Computed values

When Ti4SiSn (C2/m) is calculated with PET-OMAD-S (machine-learned potential), the bulk modulus is 125 GPa.
We ran PET-OMat-S (machine-learned potential) on Mn2RhIn (F-43m) (remark: not the ground state) and found that its bulk modulus is 147 GPa.
We ran PET-OMAD-S (machine-learned potential) on Pb2SnS3 (P-3m1) and found that its bulk modulus is 53 GPa.
We ran PBEsol on Sr4Ir4CdInSi2 (I4mm) and found that its bulk modulus is 52 GPa.
We ran PBEsol on Mg6HfO8 (Fm-3m) and found that its bulk modulus is 131 GPa.
We ran HSE06 on FrPtH (Cmcm) and found that its bulk modulus is 21 GPa.
We ran PBEsol on Fe5NiGa2 (I4/mmm) and found that its bulk modulus is 186 GPa.
We ran PET-MAD-S 1.6 (machine-learned potential) on Cs2AcLaS4 (P2/m) and found that its bulk modulus is 41 GPa.